The reaction Si-H* + InMe3 → Si-InMe2* + CH4 (ligand exchange on a hydrogen-ended surface) on 4H-SiC(0001), with one H on each top Si atom (0.98 nm² cell) was studied in r2SCAN+rVV10 (remark: on the hexagonally stacked one of this polytype's two terraces), where its highest occupied level of the slab (after the step, with any gaseous product gone, relative to vacuum) equals -5.97 eV, its lowest unoccupied level of the slab (after the step, with any gaseous product gone, relative to vacuum) equals -3.19 eV and its change in the cell's outward dipole (after the step, with any gaseous product gone, from the surface before the step) equals 0.06 e Å.
Within DFT-r2SCAN, an In atom (bonded to 6 O; 3.53 Å from the defect) at interstitial H (charge -1; as a hydroxyl; nearest metals Ga at 2.4 Å, Ga at 2.5 Å, In at 3.1 Å, Ga at 3.3 Å and Ga at 3.3 Å) in amorphous In-Ga-Zn-O (In:Ga:Zn = 1:2:1) (remark: such values missed their lab check, which had only other elements; a learned potential made the glass; metals trap two of the electrons, and in HSE06 such forms are almost never as stable as charge +1; includes a lasting rearrangement of the glass) is found to have a quadrupole coupling C_Q of ¹¹⁵In of -202 MHz and a field-gradient asymmetry η of 0.14.
Within rev-vdW-DF2, Si<sub>3</sub>H<sub>8</sub> adsorbed on the F-precovered Si-terminated C54-TiSi<sub>2</sub>(111) surface (13.2 F/nm²) (1.36 nm² cell) (remark: this method missed its lab check on clean surfaces; the surface itself rearranges; the layer rearranges into a lower form than its reference; it may split as it lands; an adsorbed state may be short-lived; the layer has a lower arrangement that the search missed; the search may have missed a lower arrangement of the layer; may include a further rebuilding of the surface; the layer is metastable; it binds differently on the clean surface) is found to have a change in adsorption energy from the clean surface (positive if weaker) of 0.39 eV.
Within r2SCAN+rVV10//rev-vdW-DF2, the reaction SiH2Cl2* → SiH2Cl* + Cl* on Si-terminated Mo3Si(110) precovered with 8.9 Si per nm² (1.35 nm² cell) (remark: the same calculation in rev-vdW-DF2 missed its lab check on clean surfaces' barriers; it binds differently on the clean surface) is found to have an energy of the transition state less that on the clean surface, both relative to the gas of 1.59 eV.
The band of the Si-O stretch of OH bonded to Hf and Si (mixed with the torsion of OH bonded to Si; 2 modes per cell) at the reacting site before the step Hf-O-H* + SiH3(NiPr2) → Hf-O-SiH3* + HNiPr2 (earlier: HfCl4 binds at O-H and loses Cl as HCl, then H2O replaces the grafted group's Cl with OH, releasing HCl (three times)) on α-cristobalite SiO<sub>2</sub>(101) with a single-silanol density of 4.9 nm⁻² (1.6 nm² cell) was studied in rev-vdW-DF2 (remark: not checked against measurements), where its infrared intensity (per cell, field normal to the surface) equals 41 km/mol.
Within DFT-r2SCAN, a Ga atom (bonded to 5 O; to 6 O without the defect; 3.88 Å from the defect) at an O vacancy (charge +2; the missing O was bonded to 2 In and 1 Ga; nearest metals In at 1.6 Å, Ga at 2.6 Å, In at 2.6 Å, Ga at 3.1 Å and Ga at 3.6 Å) in amorphous indium-gallium oxide (1:2 In:Ga) (remark: not checked against measurements; a learned potential made the glass; includes a lasting rearrangement of the glass; without the cell's charged background, about 0.2 eV higher per unit of positive charge; with the core hole its sign may differ) is found to have an initial-state Ga 1s binding-energy shift (relative to its element's mean in the defect-free film) of -0.30 eV and an initial-state Ga 1s binding-energy shift (relative to the same atom without the defect) of -0.03 eV.
Within RPBE//rev-vdW-DF2, the reaction CH2N* → CH2* + N* on Al-terminated NiAl(100) (remark: not checked against measurements) is found to have a reaction energy (each species adsorbed separately) of -1.00 eV.
The reaction HfBr3* + F* + SiBr4(g) → HfBr4* + SiFBr3(g) at the added Hf atom (originally bonded to 6 F) on (100) surface of HfF<sub>4</sub> with one extra HfF<sub>4</sub> unit (1.52 nm² cell) was studied in r2SCAN+rVV10 (remark: not checked against measurements; a state may be metastable), where its reaction energy of the ligand's uptake equals 0.03 eV.
Within DD-PBE0 on r2SCAN geometries, an extra Au atom in amorphous HfSiO4 (charge +3, Fermi level at mid-gap, mean over cells' lowest sites) (remark: not checked against measurements; a learned potential made the glass) is found to have a solution energy (against a free Au atom) of 2.38 eV.
An O atom (bonded to 1 In, 1 Ga and 2 Zn; 3.28 Å from the defect) at an O vacancy holding two H (charge 0; as two H on metals; the missing O was bonded to 2 In and 2 Zn; nearest metals In at 2.1 Å, Zn at 2.3 Å, In at 2.4 Å, Zn at 2.6 Å and Zn at 3.7 Å) in amorphous In-Ga-Zn-O (In:Ga:Zn = 5:1:3) was studied in LAK on r2SCAN geometries (remark: such values missed their lab check; a learned potential made the glass), where its quadrupole coupling C_Q of ¹⁷O equals -3.31 MHz.
Mn on La's site in hexagonal La2O3 (space group P-3m1) (charge +1, spin 3/2, about Cs symmetry, nucleus: Mn with 4 O at 1.76 to 1.83 Å, part of the defect and with the most spin) was studied in PBEsol on HSE06 geometries (remark: transition-metal guests' couplings missed their lab check; this charge is never the stable one; the orbital term is left out, and may be large), where its isotropic ⁵⁵Mn hyperfine coupling a equals -102 MHz and its axial ⁵⁵Mn hyperfine coupling b (A∥ = a + 2b) equals -10.7 MHz.
an adsorbed CH3C5H4 layer on iridium (100) (1.19 nm² cell) was studied in rev-vdW-DF2 (remark: not checked against measurements), where its mean formation energy per adsorbate (0.8 per nm², against CH4(g) and H2(g)) equals 3.30 eV, its mean formation energy per adsorbate (1.7 per nm², against CH4(g) and H2(g)) equals 3.35 eV, its mean formation energy per adsorbate (2.5 per nm², against CH4(g) and H2(g)) equals 3.57 eV and its mean formation energy per adsorbate (3.4 per nm², against CH4(g) and H2(g)) equals 3.89 eV.
the aqueous cleavage of the Ge-F bond of Ge(OH)3-F by F⁻ (3 further explicit waters, etchant at 1 mol/L, associative path) was studied in r2SCAN-D4/SMD//B3LYP-D4 (remark: this method missed its lab check; the change with temperature is unreliable), where its log10 of the Eyring rate per bond in s⁻¹ (80 °C, 1 mol/L of etchant) equals 8.2.
gaseous BaO (name: barium monoxide) was studied in binary-encounter-Bethe (BEB) theory on G0W0 levels//ωB97X-D3(BJ) (remark: not checked against measurements; too low, as an outer core shell is left out), where its electron energy at the peak of the ionization cross section equals 50 eV.
Within harmonic transition-state theory on rev-vdW-DF2, the elementary step cyclo[CH<sub>2</sub>CH<sub>2</sub>CH<sub>2</sub>CH<sub>2</sub>CH<sub>2</sub>]* → cyclo[CH<sub>2</sub>CH<sub>2</sub>CH<sub>2</sub>CH<sub>2</sub>CH]* + H* on Si-terminated HfSi (210), axes b < c < a (remark: this method missed its lab check on barriers) is found to have a log10 of the forward rate constant in s⁻¹ (200 °C) of 3.8, a log10 of the forward rate constant in s⁻¹ (300 °C) of 5.3, a log10 of the forward rate constant in s⁻¹ (400 °C) of 6.3, a log10 of the backward rate constant in s⁻¹ (300 °C, per site at unit coverages) of 9.2 and a log10 of the reaction probability per collision from the gas (300 °C) of -6.3.
Within TASK, S-decorated O vacancy near the interface of amorphous La<sub>2</sub>O<sub>3</sub> on amorphous SiO<sub>2</sub> (1.8 Å into the amorphous La2O3 from interface 1) (remark: one site in one model; the passivant doesn't stay bonded at the defect; the defect moves or rebonds away from this site; includes a wider rearrangement of the stack; an unsure charge correction; its depth differs with its charge; the same calculation in HSE06 missed its lab check) is found to have a transition level above valence band of amorphous La2O3 (+6/+2) of 1.63 eV.